Calculated properties

[Sr(C₆H₅O₇)(H₂O)₅]- in aqueous media (dodecahedral, singlet, ligand bound by 1 alcohol OH and 2 carboxyl O, protonated at coordinated alcohol O; ligand, in any protonation state: citrate) was studied in B3LYP-D4/C-PCM with 12 explicit outer waters, where its mean bond length from Sr to the ligand's alcohol OH equals 2.525 Å, its mean coordination bond length ⟨Sr–O(carboxyl)⟩ equals 2.611 Å, its mean strontium–oxygen distance for inner-sphere water ligands equals 2.655 Å, its number of hydrogen bonds donated to outer-sphere water molecules equals 8 and its number of hydrogen bonds accepted from outer-sphere water molecules equals 10.